formula  space group  case  experimental value  theory  remark  formation enthalpy [eV/atom]
BiSbTe2Se  -  sheet  -  revPBE+D3(BJ)  doubtful: it includes the strain energy of another functional's geometry  -0.07
Si2As2O  Cmc2_1  -  -  PBEsol  -  -0.69
HfTiS2Se2  Pm  -  -  PBE+D3(BJ)  -  -1.38
ordered Ta0.5Nb1.5O5  Pm  -  -  PBEsol  doubtful: it includes the strain energy of another functional's geometry  -2.70
TaMoS2Se2  Cm  -  -  LDA  doubtful: it includes the strain energy of another functional's geometry  -0.97
CdSnAsP  Cc  -  -  WC  doubtful: it includes the strain energy of another functional's geometry  -0.09
Zr4Ni3PdSn4  P-43m  -  -  PET-OMat-S (machine-learned potential)  -  -0.70
AuCu3-type MgPd3  -  -  -  MACE-MPA-0 (machine-learned potential)  -  -0.48
ScTaC2  R-3m  -  -  PBE  doubtful: it includes the strain energy of another functional's geometry  -0.75
MoReSe4  Cm  freestanding sheet, 1 layer  -  rev-vdW-DF2  doubtful: it includes the strain energy of another functional's geometry  -0.30
Rb2Pd3Te4  Fddd  -  -  WC  doubtful: it includes the strain energy of another functional's geometry  -0.59
Ti2NbAl3  P-3m1  -  -  PBEsol  -  -0.27
Ti2PtNiSi2  P2_1/m  -  -  PBEsol  -  -0.99
ordered Si2.5Ge0.5SnC  Imm2  -  -  r2SCAN  doubtful: it includes the strain energy of another functional's geometry  0.51
L12 Co3Al  -  -  -  PBEsol  -  -0.16
ordered In0.5Ga0.1Al0.4P  Pm  -  -  PBE+D3(BJ)  doubtful: it includes the strain energy of another functional's geometry  -0.33
Ga2AsN  Cm  -  -  PBE  doubtful: it includes the strain energy of another functional's geometry  -0.18
beta-H2CoO2  -  freestanding sheet, 1 layer  -  rev-vdW-DF2  -  -0.80
B2 ZrRu  -  -  formation enthalpy -150 kJ/mol (calorimetry)  PBEsol  -  -0.64
aluminum nitride (AlN)  P-6m2  -  AlN (hexagonal, P63mc): formation enthalpy -318 kJ/mol (298 K)  PBE  doubtful: it includes the strain energy of another functional's geometry  -0.88
ordered Cd0.5Hg0.5S0.5Se0.5  R3m  -  -  r2SCAN  doubtful: it includes the strain energy of another functional's geometry  -0.47
rutile SnO2  P42/mnm  -  formation enthalpy -577.63 kJ/mol (tetragonal, 298 K)  PW91  doubtful: it includes the strain energy of another functional's geometry  -1.67
Ni4AgZn5  P4/mmm  -  -  WC  doubtful: it includes the strain energy of another functional's geometry  -0.21
WVO4  P2_1  -  -  vdW-DF2  -  -2.58
MgSn3O4  I4mm  freestanding sheet, 1 layer  -  MACE-MPA-0+D3(BJ) (machine-learned potential)  -  -1.58
SnBiSbTe4  R3m  -  -  LDA  -  -0.20
SnMoS4  Cm  sheet, 1 layer  -  PBE+D3(BJ)  -  -0.37
ZrNb3Si2C6  P3m1  -  -  AM05  -  0.04
KNaSb2O6  R3  -  -  PBEsol  -  -1.71
HgZrS3  R-3c  -  -  LDA  -  -1.05
WMo3N4  P-3m1  -  -  PET-MAD-S 1.6 (machine-learned potential)  -  -0.44
Ca6SnPbO2  Fm-3m  -  -  PBE  -  -1.59